First-principles data

According to RPBE+D4, diffusion of the Cu self-interstitial along the coincidence interface of Al-terminated θ-CuAl2(001) with two sheets of graphene (matched at 3:20 surface cells, rotated by 15°, graphene strained by 3.5% and -0.4%) (remark: the same calculation in r2SCAN missed its lab check; an idealized interface; its dispersion energy is unsure) has a segregation energy referenced to the identical defect in bulk CuAl2 (negative values favor segregation) of -0.67 eV.